AlGaNP in R3m, Si substituting for P, 1 in 7 by PBEsol+D3(BJ) (remark: doubtful) → net spin moment of the cell 0.246 μB, largest spin moment on one atom 0.033 μB
rhombohedral NaScNCl in R3m, neutral Sc-on-Na antisite, supercell of 52 atoms by AM05 → net spin moment of the cell 2 μB, largest spin moment on one atom 0.455 μB
InGa4As5 in R3m, no. 160, Hg_Ga (site 1 of 4), 1 out of 16 by DFT-PBEsol (remark: doubtful) → net spin moment of the cell 0.293 μB, largest spin moment on one atom 0.023 μB
Ba3NBi in Pm-3m, C substituting for N, 25% C by DFT-PBE → net spin moment of the cell 0.926 μB
Na2LiGaAs2 in Cmce, no. 64, Vac_As^{0} (site 2 of 2), 24 atoms per supercell by PW91 (remark: doubtful) → net spin moment of the cell 0.333 μB, largest spin moment on one atom 0.032 μB
Li6MgCl8 in I4/mmm, no. 139, Co_Li, 1 out of 12 by DFT-r2SCAN → net spin moment of the cell 2 μB, largest spin moment on one atom 1.882 μB
wurtzite zinc(II) oxide in P63mc, no. 186, Vac_Zn^{0}, 36 atoms per supercell by DFT-PBE (remark: doubtful: the moment doesn't fit the electron count, so bands are partly filled on this k-mesh) → net spin moment of the cell 1.828 μB, largest spin moment on one atom 0.212 μB
HfZrS4 in P-3m1, no. 164, Sb_Zr, 1 out of 4 by r2SCAN+rVV10 (remark: doubtful: the moment doesn't fit the electron count, so bands are partly filled on this k-mesh) → net spin moment of the cell 0.556 μB, largest spin moment on one atom 0.091 μB
w-aluminum nitride, H_i^{0}, 36 atoms per supercell by RPBE → net spin moment of the cell 1 μB, largest spin moment on one atom 0.483 μB
InGaO3 in R-3, neutral Ga vacancy, 40-atom cell by revPBE → net spin moment of the cell 3 μB, largest spin moment on one atom 0.480 μB
alpha-silicon nitride in P31c, no. 159, Vac_N^{0} (site 2 of 4), 28 atoms per supercell by DFT-PBE → net spin moment of the cell 1 μB, largest spin moment on one atom 0.312 μB
layered LCO, H_i^{0}, biaxial ε_∥ = +2% on (0001), 28 atoms/cell by DFT-PBE → net spin moment of the cell 3 μB, largest spin moment on one atom 2.421 μB
Pb5Se3Te2 in C2/m, neutral Pb-on-Te antisite, 30-atom cell by DFT-r2SCAN (remark: doubtful: the moment doesn't fit the electron count, so bands are partly filled on this k-mesh) → net spin moment of the cell 1.583 μB, largest spin moment on one atom 0.190 μB
Mg2CdZn2O5 in Cm, no. 8, Vac_O^{0} (next to 4 Mg), 30 atoms per supercell by DFT (LDA) → net spin moment of the cell 0.000 μB, largest spin moment on one atom 0.000 μB
yttrium orthoaluminate in R32, no. 155, N_O (next to 2 Al and 2 Y), 16.7% N-doped by DFT-r2SCAN → net spin moment of the cell 1 μB, largest spin moment on one atom 0.594 μB
mikasaite (Fe2S3O12), Co_Fe (site 2 of 2), 1 out of 4 by DFT-PBE → net spin moment of the cell 19 μB, largest spin moment on one atom 4.037 μB